DFT results

Q: What does HSE give for α-TiCr2?
A: The density of states within about 0.4 eV of the Fermi level is 0.377 states/eV per atom, the shear modulus (Hill average) is 83.58 GPa, the Young's modulus (Hill average) is 223.7 GPa, the elastic constant C11 is 315.4 GPa, the elastic constant C12 is 188.1 GPa and the elastic constant C44 is 100.3 GPa.